Calculated properties

r²SCAN run on cubic Ca3PI3 [Pm-3m, no. 221], neutral I vacancy (VI), 28-atom cell finished: calculated gap between filled and empty levels = 0.829 eV
r2SCAN+D3(BJ) run on monoclinic SeS2 (selenium disulfide) [C2, no. 5], neutral S-on-Se antisite defect (SSe), 24-atom cell finished: calculated gap between filled and empty levels = 1.515 eV
rVV10 run on trigonal MoSTe [P3m1, no. 156], N replacing S (NS) (site 4 of 4), 8.33% N finished: calculated gap between filled and empty levels = 0.000 eV
PBE0@PBE run on cubic ordered Cd0.5Zn0.5In2O4 [F-43m, no. 216], neutral O self-interstitial (O_i), 28-atom cell finished: calculated gap between filled and empty levels = 2.726 eV
PBEsol run on C (carbon), substitutional N (NC) in a sheet, under +1.5% of biaxial strain in its plane, 5.56% N (remark: doubtful: the moment doesn't fit the electron count, so bands are partly filled on this k-mesh) finished: calculated gap between filled and empty levels = 0.000 eV
BLYP run on PbBi2Te4 [R3m], neutral Cu interstitial, 28-atom cell finished: calculated gap between filled and empty levels = 0.000 eV
HSE03 run on CuPt-ordered In0.5Al0.5P [R3m, no. 160], Si replacing Al (SiAl), 1 in 7 finished: calculated gap between filled and empty levels = 0.000 eV
revPBE run on rhombohedral ordered Sn0.5Ge0.5Se0.5Te0.5 [R3m, no. 160], Br replacing Se (BrSe), 25% Br finished: calculated gap between filled and empty levels = 0.000 eV
LDA run on orthorhombic In2AlAs2Sb [Imm2, no. 44], Te replacing As (TeAs) (next to 2 Al and 2 In), 10% Te finished: calculated gap between filled and empty levels = 0.000 eV
GFN1-xTB (tight binding) run on wurtzite Si0.5Ge0.5, Sb replacing Si (SbSi), 1 in 18 finished: calculated gap between filled and empty levels = 0.000 eV
PBE run on tetragonal ordered HgTe0.5Se0.5 [P-4m2, no. 115], neutral interstitial H atom (H_i), 32-atom cell finished: calculated gap between filled and empty levels = 0.000 eV
LDA run on orthorhombic perovskite lanthanum chromite (remark: not the ground state) finished: calculated gap between filled and empty levels = 0.183 eV
r²SCAN run on tetragonal Pb3SnS4 [P4/mmm, no. 123], Bi replacing S (BiS) (next to 2 Pb and 4 Sn), 25% Bi finished: calculated gap between filled and empty levels = 0.000 eV
HSE06+D3(BJ) run on Hg2ZnTeS2 [Cm], neutral Te-on-Zn antisite, 30-atom cell finished: calculated gap between filled and empty levels = 0.593 eV, net spin moment of the cell = 0.000 μB, largest spin moment on one atom = 0.008 μB
HSE06@PBE run on triclinic Sb6Se4Te5 [P1, no. 1] (remark: doubtful: the step to a band edge, which was taken from another method's bands, may not hold here) finished: calculated gap between filled and empty levels = 0.070 eV
HSE06 run on orthorhombic MgMnF4 [Cmmm, no. 65], neutral F vacancy (VF) (next to 1 Mg and 2 Mn), 24-atom cell finished: calculated gap between filled and empty levels = 1.587 eV, net spin moment of the cell = 19 μB, largest spin moment on one atom = 4.660 μB
HSE06@PBE run on monoclinic SnGeSiN4 [Pm, no. 6], neutral Ge-on-Si antisite defect (GeSi) (site 1 of 2), 28-atom cell finished: calculated gap between filled and empty levels = 2.919 eV
PBE0@PBE run on monoclinic ordered Ge0.5Si0.5O2 [P21, no. 4], N replacing O (NO) (site 1 of 4), 1 in 16 finished: calculated gap between filled and empty levels = 3.848 eV, net spin moment of the cell = 1 μB, largest spin moment on one atom = 0.296 μB
WC run on monoclinic ordered Sn0.3Ge0.4Si0.3 [Cm, no. 8], neutral Ge-on-Sn antisite defect (GeSn) (site 2 of 3), 30-atom cell finished: calculated gap between filled and empty levels = 0.087 eV
r2SCANh run on tetragonal ordered Hf0.5Zr0.5O2 [I-4m2, no. 119], Y replacing Zr (YZr), 20% Y finished: calculated gap between filled and empty levels = 0.000 eV, net spin moment of the cell = 1 μB, largest spin moment on one atom = 0.150 μB
LDA run on rhombohedral ordered Ge0.1Si0.9 [R3m, no. 160], neutral Si vacancy (VSi) (site 8 of 9), 30-atom cell finished: calculated gap between filled and empty levels = 0.000 eV
HSE06@PBE run on monoclinic GeSiN2O [Cc, no. 9], neutral N self-interstitial (N_i), 30-atom cell finished: calculated gap between filled and empty levels = 3.449 eV, net spin moment of the cell = 1 μB, largest spin moment on one atom = 0.326 μB
r2SCAN+rVV10 run on Na3Sc3Ag6As4P2 [P321] finished: calculated gap between filled and empty levels = 0.089 eV
PBE+D3(BJ) run on trigonal ordered GaTe0.5Se0.375S0.125 [P3m1, no. 156] finished: calculated gap between filled and empty levels = 0.136 eV
optB88-vdW run on B20 rhodium silicide, neutral Si vacancy (VSi), 32-atom cell finished: calculated gap between filled and empty levels = 0.000 eV
PBE run on PbCdTe2 [R-3m], Bi substituting for Pb, 1 in 7 finished: calculated gap between filled and empty levels = 0.000 eV
LDA run on Ge3Si2 [Cm], neutral Si vacancy (site 3 of 4), 30-atom cell finished: calculated gap between filled and empty levels = 0.000 eV
rVV10 run on trigonal ordered W0.5Mo0.5S0.5Se1.5 [P3m1, no. 156], neutral S vacancy (VS), 24-atom cell finished: calculated gap between filled and empty levels = 0.064 eV
LDA run on B20 cobalt monogermanide [P213, no. 198], neutral Ge vacancy (VGe), 32-atom cell (remark: doubtful: the moment doesn't fit the electron count, so bands are partly filled on this k-mesh) finished: calculated gap between filled and empty levels = 0.000 eV
PBE0@PBE run on monoclinic LiH2N [C2, no. 5], S replacing N (SN), 1 in 8 finished: calculated gap between filled and empty levels = 2.681 eV, net spin moment of the cell = 1 μB, largest spin moment on one atom = 0.168 μB
WC run on trigonal Hg3Zn3SeTe5 [P3m1, no. 156] finished: calculated gap between filled and empty levels = 0.000 eV
rev-vdW-DF2 run on Ga2TeSe [R3m], As substituting for Se, under -0.5% of biaxial strain in the (0001) plane (on the ordered crystal's own axes), 25% As finished: calculated gap between filled and empty levels = 0.000 eV